Computed values

According to PBEsol+D3(BJ), K$_{3}$OCl (Pm-3m) has an average volume per atom of 25.1 Å³/atom.
At the GGA-PBE level, Ge2ZrTiO6 (Pmm2) shows an average volume per atom of 14.0 Å³/atom.
At the PET-MAD-S 1.6 (machine-learned potential) level, ordered W$_{0.5}$Mo$_{0.5}$N (P-6m2) (-1% biaxial strain in the (0001) plane) shows an average volume per atom of 10.0 Å³/atom.
At the DFT-LDA level, Zr$_{3}$Si$_{5}$C$_{8}$ (P-4) (+1% biaxial strain in the (100) plane) shows an average volume per atom of 12.2 Å³/atom.